Calculated properties

Crystal & Space group & Case & Theory & Result \\
\hline
triclinic C20H20F6O4PS12 & P-1 & - & r2SCAN+D3(BJ) & longest H–neighbour distance in the first coordination sphere 1.096 angstrom \\
C10H10Br2N2Pd & C2/m & -3% biaxial strain in the (100) plane & r2SCAN+rVV10 & longest H–neighbour distance in the first coordination sphere 1.085 angstrom \\
triclinic C9H8INO2S & P-1 & under 6 GPa pressure & r2SCAN+D3(BJ) & longest H–neighbour distance in the first coordination sphere 1.089 angstrom; relative volume change -20.80 % \\
orthorhombic C3H3IO2 & Cmce & under 2 GPa pressure & r2SCAN+D3(BJ) & longest H–neighbour distance in the first coordination sphere 1.083 angstrom; relative volume change -11.75 % \\
LaCoH5 & Immm & at 6 GPa & r²SCAN & longest H–neighbour distance in the first coordination sphere 1.868 angstrom; relative volume change -6.097 % \\
monoclinic C10H6B2F4N4 & C2/m & under 2 GPa pressure & r2SCAN+D3(BJ) & longest H–neighbour distance in the first coordination sphere 1.076 angstrom; relative volume change -9.433 % \\
orthorhombic H4Hg2N2BrCl & Pmm2 & +2.4% (001) biaxial strain & HSE06 & longest H–neighbour distance in the first coordination sphere 1.024 angstrom; strain along the (001) plane normal -2.705 % \\
triclinic C10H10O4S2 & P-1 & under 4 GPa pressure & HSE06+D3 & longest H–neighbour distance in the first coordination sphere 1.091 angstrom; relative volume change -15.57 % \\